Calculated properties

CdSbO2F (P21/m) / rVV10 / volume: 16.0 Å^3/atom
monoclinic K2GeBr4 (No. 12), ε_biax = +1% in the (001) plane, all other strains zero / B3PW91 / calculated E_g^dir: 3.771 eV